Simulation summary

At the r2SCAN level, C on the N site (CN) in monoclinic Al₇BN₈ (space group #8) (an ordered alloy, on the 2a site with 1 B + 3 Al neighbours at a mean 1.83 Å) shows a Q_Bader(C), q = +5 of 0.63 e.